Calculated properties

the gas-phase dissociation Ge(NH2)4⁺ → Ge(NH2)3⁺ + NH2 by ωB97M-V//ωB97X-D3(BJ) (remark: not checked against measurements) -> dissociation energy (T = 0 K) 1.21 eV
gas-phase reaction GeH2(SiH3)⁻ → GeH2 + SiH3⁻ by ωB97M-V//ωB97X-D3(BJ) (remark: not checked against measurements) -> dissociation energy (T = 0 K) 2.57 eV
the gas-phase dissociation Ir(C5Me5)(C2H4)⁻ → Ir(C5Me5)⁻ + C2H4 by ωB97M-V//ωB97X-D3(BJ) (remark: not checked against measurements) -> dissociation energy (T = 0 K) 2.72 eV
gas-phase dissociation Ru(EtCp)(dmpd)⁻ (rearranged) → Ru(dmpd) + EtCp⁻, dmpd: 2,4-dimethylpentadienyl by ωB97M-V//ωB97X-D3(BJ) (remark: not checked against measurements; the ion is at best metastable) -> dissociation energy (T = 0 K) 3.20 eV